DFT results

Within DFT (r2SCAN), an O atom (bonded to 2 In and 1 Zn; 3.73 Å from the defect) at interstitial H (charge -1; as a hydroxyl; nearest metals Ga at 2.4 Å, In at 2.5 Å, Zn at 2.6 Å, In at 2.6 Å and Ga at 3.5 Å) in amorphous phase of InGaZnO4 (3 K/ps quench) (remark: not checked against measurements; a learned potential made the glass; metals trap two of the electrons, and in HSE06 such forms are almost never as stable as charge +1; includes a lasting rearrangement of the glass; without the cell's charged background, about 0.2 eV higher per unit of positive charge; with the core hole its sign may differ) is found to have an O 1s binding energy shift without final-state effects, relative to the O average in the defect-free film of -0.24 eV and an O 1s binding energy shift in the initial-state approximation, relative to the same atom without the defect of -0.10 eV.

Within DFT (r2SCAN), an O atom (bonded to 3 Ga; 3.45 Å from the defect) at interstitial H (charge -1; as a hydroxyl; nearest metals Ga at 2.5 Å, Ga at 2.6 Å, Ga at 2.6 Å, Ga at 2.7 Å and Ga at 3.0 Å) in a-Ga2O3 (remark: not checked against measurements; a learned potential made the glass; metals trap two of the electrons, and in HSE06 such forms are almost never as stable as charge +1; without the cell's charged background, about 0.2 eV higher per unit of positive charge; with the core hole its sign may differ) is found to have an O 1s binding energy shift without final-state effects, relative to the O average in the defect-free film of -0.01 eV and an O 1s binding energy shift in the initial-state approximation, relative to the same atom without the defect of -0.03 eV.

An O atom (bonded to 2 In and 1 Ga; 3.73 Å from the defect) at an O vacancy holding one H (charge -1; as H on metal; the missing O was bonded to 3 In and 1 Ga; nearest metals Ga at 1.4 Å, In at 2.0 Å, In at 2.5 Å, In at 3.6 Å and Ga at 3.9 Å) in a-In–Ga–Zn–O with cation ratio In:Ga:Zn = 3:1:1 was studied in DFT (r2SCAN) (remark: not checked against measurements; a learned potential made the glass; metals trap two of the electrons, and in HSE06 such forms are almost never as stable as charge +1; without the cell's charged background, about 0.2 eV higher per unit of positive charge; with the core hole its sign may differ), where its O 1s binding energy shift without final-state effects, relative to the O average in the defect-free film equals 0.02 eV and its O 1s binding energy shift in the initial-state approximation, relative to the same atom without the defect equals 0.06 eV.

Within DFT (r2SCAN), an O atom (bonded to 2 In and 1 Ga; 2.14 Å from the defect) at interstitial H (charge -1; as a hydroxyl; nearest metals In at 2.4 Å, In at 2.6 Å, Zn at 2.6 Å, In at 2.6 Å and In at 3.3 Å) in amorphous In-Ga-Zn oxide (In:Ga:Zn = 2:1:1) (remark: not checked against measurements; a learned potential made the glass; it may ionize in a larger cell; metals trap two of the electrons, and in HSE06 such forms are almost never as stable as charge +1; without the cell's charged background, about 0.2 eV higher per unit of positive charge; with the core hole its sign may differ) is found to have an O 1s binding energy shift without final-state effects, relative to the O average in the defect-free film of -0.22 eV and an O 1s binding energy shift in the initial-state approximation, relative to the same atom without the defect of -0.03 eV.

An O atom (bonded to 3 In and 1 Ga; 3.38 Å from the defect) at interstitial H (charge -1; as a hydroxyl; nearest metals In at 2.6 Å, Ga at 2.7 Å, In at 2.7 Å, In at 3.1 Å and Zn at 3.2 Å) in a-In–Ga–Zn–O with cation ratio In:Ga:Zn = 10:1:1 was studied in DFT (r2SCAN) (remark: not checked against measurements; a learned potential made the glass; metals trap two of the electrons, and in HSE06 such forms are almost never as stable as charge +1; includes a lasting rearrangement of the glass; without the cell's charged background, about 0.2 eV higher per unit of positive charge; with the core hole its sign may differ), where its O 1s binding energy shift without final-state effects, relative to the O average in the defect-free film equals 0.62 eV and its O 1s binding energy shift in the initial-state approximation, relative to the same atom without the defect equals 0.39 eV.

Within DFT (r2SCAN), an O atom (bonded to 3 Ga; 3.30 Å from the defect) at an O vacancy (charge 0; the missing O was bonded to 1 In and 2 Ga; nearest metals Ga at 1.3 Å, Ga at 1.7 Å, In at 2.5 Å, Ga at 3.1 Å and Ga at 3.4 Å) in amorphous In-Ga-Zn oxide (In:Ga:Zn = 1:4:1) (remark: not checked against measurements; a learned potential made the glass; with the core hole its sign may differ) is found to have an O 1s binding energy shift without final-state effects, relative to the O average in the defect-free film of -0.76 eV and an O 1s binding energy shift in the initial-state approximation, relative to the same atom without the defect of 0.01 eV.

Within DFT (r2SCAN), an O atom (bonded to 3 In and 1 Ga; 3.06 Å from the defect) at an O vacancy (charge +2; the missing O was bonded to 1 In and 2 Ga; nearest metals Ga at 2.0 Å, Ga at 2.1 Å, In at 2.2 Å, Ga at 3.2 Å and In at 3.2 Å) in amorphous In-Ga oxide (In:Ga = 3:1) (remark: not checked against measurements; a learned potential made the glass; without the cell's charged background, about 0.2 eV higher per unit of positive charge; with the core hole its sign may differ) is found to have an O 1s binding energy shift without final-state effects, relative to the O average in the defect-free film of 0.13 eV and an O 1s binding energy shift in the initial-state approximation, relative to the same atom without the defect of 0.39 eV.

An O atom (bonded to 1 In and 2 Ga; 2.81 Å from the defect) at an O vacancy (charge 0; the missing O was bonded to 3 In; nearest metals In at 1.8 Å, In at 2.0 Å, In at 2.0 Å, Ga at 3.2 Å and In at 3.6 Å) in non-crystalline In-Ga oxide of metal composition In:Ga = 1:1 was studied in DFT (r2SCAN) (remark: not checked against measurements; a learned potential made the glass; with the core hole its sign may differ), where its O 1s binding energy shift without final-state effects, relative to the O average in the defect-free film equals 0.62 eV and its O 1s binding energy shift in the initial-state approximation, relative to the same atom without the defect equals 0.28 eV.

Within DFT (r2SCAN), an O atom (bonded to 2 In, 1 Ga and 1 Zn; to 2 In and 1 Ga without the defect; 2.70 Å from the defect) at an O vacancy holding two H (charge 0; as two H on metals; the missing O was bonded to 1 In and 3 Zn; nearest metals Zn at 1.8 Å, In at 2.1 Å, Zn at 2.1 Å, Zn at 2.6 Å and Zn at 3.5 Å) in a-In–Ga–Zn–O with cation ratio In:Ga:Zn = 1:1:2 (remark: not checked against measurements; a learned potential made the glass; with the core hole its sign may differ) is found to have an O 1s binding energy shift without final-state effects, relative to the O average in the defect-free film of 0.07 eV and an O 1s binding energy shift in the initial-state approximation, relative to the same atom without the defect of 0.14 eV.

Within DFT (r2SCAN), an O atom (bonded to 1 In and 2 Ga; 2.85 Å from the defect) at interstitial H (charge -1; as H on metal; nearest metals In at 1.8 Å, Ga at 2.1 Å, Ga at 3.1 Å, Ga at 3.4 Å and Ga at 3.7 Å) in non-crystalline In-Ga oxide of metal composition In:Ga = 1:2 (remark: not checked against measurements; a learned potential made the glass; usually not the lowest form at this charge; without the cell's charged background, about 0.2 eV higher per unit of positive charge; with the core hole its sign may differ) is found to have an O 1s binding energy shift without final-state effects, relative to the O average in the defect-free film of 0.34 eV and an O 1s binding energy shift in the initial-state approximation, relative to the same atom without the defect of -0.09 eV.

An O atom (bonded to 4 Zn; 3.67 Å from the defect) at interstitial H (charge -1; as a hydroxyl; nearest metals Zn at 2.4 Å, In at 2.5 Å, Zn at 2.6 Å, In at 2.6 Å and Zn at 2.8 Å) in non-crystalline In-Zn oxide of metal composition In:Zn = 1:3 was studied in DFT (r2SCAN) (remark: not checked against measurements; a learned potential made the glass; metals trap two of the electrons, and in HSE06 such forms are almost never as stable as charge +1; includes a lasting rearrangement of the glass; without the cell's charged background, about 0.2 eV higher per unit of positive charge; with the core hole its sign may differ), where its O 1s binding energy shift without final-state effects, relative to the O average in the defect-free film equals -0.02 eV and its O 1s binding energy shift in the initial-state approximation, relative to the same atom without the defect equals -0.21 eV.

An O atom (bonded to 2 Ga and 1 Zn; 3.14 Å from the defect) at interstitial H (charge +1; as a hydroxyl; nearest metals Zn at 2.3 Å, In at 2.3 Å, Zn at 2.4 Å, Ga at 2.7 Å and Zn at 3.0 Å) in a-In–Ga–Zn–O with cation ratio In:Ga:Zn = 2:1:3 was studied in DFT (r2SCAN) (remark: not checked against measurements; a learned potential made the glass; without the cell's charged background, about 0.2 eV higher per unit of positive charge; with the core hole its sign may differ), where its O 1s binding energy shift without final-state effects, relative to the O average in the defect-free film equals 0.52 eV and its O 1s binding energy shift in the initial-state approximation, relative to the same atom without the defect equals 0.12 eV.

Within DFT (r2SCAN), an O atom (bonded to 3 In; 3.81 Å from the defect) at interstitial H (charge -1; as a hydroxyl; nearest metals Zn at 2.5 Å, In at 2.8 Å, In at 2.8 Å, Ga at 3.0 Å and Ga at 3.1 Å) in amorphous In-Ga-Zn oxide (In:Ga:Zn = 4:1:1) (remark: not checked against measurements; a learned potential made the glass; it may ionize in a larger cell; metals trap two of the electrons, and in HSE06 such forms are almost never as stable as charge +1; without the cell's charged background, about 0.2 eV higher per unit of positive charge; with the core hole its sign may differ) is found to have an O 1s binding energy shift without final-state effects, relative to the O average in the defect-free film of -0.44 eV and an O 1s binding energy shift in the initial-state approximation, relative to the same atom without the defect of 0.17 eV.

Within DFT (r2SCAN), an O atom (bonded to 2 In, 1 Ga and 1 Zn; 2.83 Å from the defect) at an O vacancy holding one H (charge -1; as H on metal; the missing O was bonded to 1 In and 3 Zn; nearest metals Zn at 1.6 Å, Zn at 1.8 Å, In at 2.0 Å, Zn at 2.1 Å and Zn at 3.5 Å) in a-In–Ga–Zn–O with cation ratio In:Ga:Zn = 1:1:4 (remark: not checked against measurements; a learned potential made the glass; it may ionize in a larger cell; metals trap two of the electrons, and in HSE06 such forms are almost never as stable as charge +1; without the cell's charged background, about 0.2 eV higher per unit of positive charge; with the core hole its sign may differ) is found to have an O 1s binding energy shift without final-state effects, relative to the O average in the defect-free film of 0.46 eV and an O 1s binding energy shift in the initial-state approximation, relative to the same atom without the defect of -0.03 eV.

Within DFT (r2SCAN), an O atom (bonded to 3 In and 1 Zn; 4.00 Å from the defect) at an O vacancy (charge +2; the missing O was bonded to 3 In; nearest metals In at 1.9 Å, In at 2.1 Å, In at 2.6 Å, Zn at 2.9 Å and Zn at 3.3 Å) in amorphous In-Zn oxide (In:Zn = 1:1) (remark: not checked against measurements; a learned potential made the glass; without the cell's charged background, about 0.2 eV higher per unit of positive charge; with the core hole its sign may differ) is found to have an O 1s binding energy shift without final-state effects, relative to the O average in the defect-free film of 0.12 eV and an O 1s binding energy shift in the initial-state approximation, relative to the same atom without the defect of -0.29 eV.

An O atom (bonded to 3 In; to 4 In without the defect; 2.73 Å from the defect) at interstitial H (charge -1; as a hydroxyl; nearest metals In at 2.6 Å, In at 2.7 Å, In at 2.8 Å, In at 2.9 Å and In at 3.0 Å) in a-In2O3 was studied in DFT (r2SCAN) (remark: not checked against measurements; a learned potential made the glass; metals trap two of the electrons, and in HSE06 such forms are almost never as stable as charge +1; includes a lasting rearrangement of the glass; without the cell's charged background, about 0.2 eV higher per unit of positive charge; with the core hole its sign may differ), where its O 1s binding energy shift without final-state effects, relative to the O average in the defect-free film equals -0.25 eV and its O 1s binding energy shift in the initial-state approximation, relative to the same atom without the defect equals -0.30 eV.